First-principles data

* 3C-SiC (F-43m), Al on Si's site next to C on Si's site, 3C polytype, charge 0, spin 1/2, about Cs symmetry, nucleus: C with 4 C at 1.59 to 1.69 Å, part of the defect, 1.59 Å from the atom with the most spin: PBEsol on HSE06 geometries ¹³C Fermi contact term a -9.73 MHz, dipolar ¹³C hyperfine coupling constant T (A∥ = a_iso + 2T) 1.29 MHz, ∫(ρ↑ − ρ↓) dV over the atom's Voronoi cell 0.005 electrons
* cubic diamond (C), Be_{C}–O_{C} pair, charge +1, spin 1/2, about Cs symmetry, nucleus: C with 4 C at 1.53 to 1.56 Å, 2.42 Å from the atom with the most spin, mean of 2 alike: r2SCAN on HSE06 geometries (remark: in a test radical the isotropic part was over 25% off the all-electron value) ¹³C Fermi contact term a 15.9 MHz, dipolar ¹³C hyperfine coupling constant T (A∥ = a_iso + 2T) 4.92 MHz
* α-Al2O3 (R-3c), C_{Al}–La_{Al} pair, charge +2, spin 1/2, about C1 symmetry, nucleus: C with 3 O at 1.28 to 1.30 Å, part of the defect, 2.64 Å from the atom with the most spin: HSE ¹³C Fermi contact term a 0.07 MHz, dipolar ¹³C hyperfine coupling constant T (A∥ = a_iso + 2T) 0.66 MHz, ∫(ρ↑ − ρ↓) dV over the atom's Voronoi cell -0.001 electrons